1. manganese scandium vanadium oxide (MnSc7V8O32) in P1: r2SCAN meta-GGA (remark: the magnetic order is undecided) magnetic moment per atom 0.1 μB/atom
2. thorium nitride (Th3N4) in R-3m: r2SCAN meta-GGA magnetic moment per atom 0.0 μB/atom
3. cubic TiSrO3 in Pm-3m: r2SCANh magnetic moment per atom 0.0 μB/atom
4. Ba2TmGaSe5 in Cmc21: r2SCAN+rVV10 (remark: 4f moments left out) magnetic moment per atom 0.0 μB/atom
5. lead magnesium fluoride (PbMgF6) in R-3: r2SCAN+rVV10 magnetic moment per atom 0.0 μB/atom
6. rubidium platinum silicide (RbPtSi) in Cmce: r2SCAN meta-GGA magnetic moment per atom 0.0 μB/atom
7. Nd5As2O10Cl in C2/m: r2SCAN+rVV10 (remark: 4f moments left out) magnetic moment per atom 0.0 μB/atom
8. Tl2NbOF5 in I4mm: HSE06+D3 magnetic moment per atom 0.0 μB/atom
9. CaAsS3 in C2/m: r2SCAN+rVV10 magnetic moment per atom 0.0 μB/atom
10. N2O14S3 in Cc: r2SCAN+rVV10 magnetic moment per atom 0.0 μB/atom
11. Fe2Co5Sn in Pbam: r2SCAN meta-GGA magnetic moment per atom 1.8 μB/atom
12. intermetallic ScTi2Sn in Cmcm: DFT (PBEsol) magnetic moment per atom 0.0 μB/atom
13. zirconium rhodium nitride (Zr3RhN) in Cmcm: r2SCAN meta-GGA magnetic moment per atom 0.0 μB/atom
14. SrNbO4 in P-1: r2SCAN+rVV10 magnetic moment per atom 0.0 μB/atom
15. Ag2C6H3O4SBr·H2O in P2_1/c: r2SCAN+rVV10 magnetic moment per atom 0.0 μB/atom
16. Mn6ZnGeN2 in P4/mmm: r2SCAN meta-GGA magnetic moment per atom 0.0 μB/atom
17. α-LiGaO2 in R-3m: HSE06 hybrid DFT magnetic moment per atom 0.0 μB/atom
18. Pd: r2SCAN+rVV10 magnetic moment per atom 0.4 μB/atom
19. aluminum zirconium nitride (AlZr6N3) in P2_1/m: r2SCAN meta-GGA magnetic moment per atom 0.0 μB/atom
20. lutetium bismuth tantalum oxide (LuBi3Ta12O36) in Cm: r2SCANh magnetic moment per atom 0.0 μB/atom
21. yttrium aluminum carbide (YAlC) in Cmcm: r2SCAN+rVV10 magnetic moment per atom 0.0 μB/atom
22. ThNF in R-3m: optB86b-vdW magnetic moment per atom 0.0 μB/atom
23. strontium manganese arsenide (Sr2MnAs2) in Cmc2_1: r2SCAN meta-GGA magnetic moment per atom 0.0 μB/atom
24. calcium gallium nitride (Ca3Ga2N4) in C2/c: r2SCAN meta-GGA magnetic moment per atom 0.0 μB/atom
25. intermetallic Ti3ReTc2 in P4/mmm: r2SCAN meta-GGA magnetic moment per atom 0.0 μB/atom
26. La4In2O in I4/mmm: r2SCAN+rVV10 magnetic moment per atom 0.0 μB/atom
27. intermetallic CaNi2Al3 in P6/mmm: r2SCAN meta-GGA magnetic moment per atom 0.0 μB/atom
28. HfAg2TeO6 in R3: r2SCAN meta-GGA magnetic moment per atom 0.0 μB/atom
29. pyrochlore Ti2Y2O7: HSE06 hybrid DFT magnetic moment per atom 0.0 μB/atom
30. cesium lanthanum oxide (CsLa3O5) in Pnma: r2SCAN meta-GGA magnetic moment per atom 0.0 μB/atom
31. Y5Si2B8 in P4/mbm: r2SCAN meta-GGA magnetic moment per atom 0.0 μB/atom
32. WO8P2 in C2/m: r2SCAN+rVV10 magnetic moment per atom 0.0 μB/atom